First-principles data

When the (101) surface of CsFe2As2 (space group I4/mmm) (3.6 Å film) is calculated with DFT-r2SCAN (remark: doubtful: it includes the strain energy of another functional's geometry), the γ_surf is 0.6 J/m2.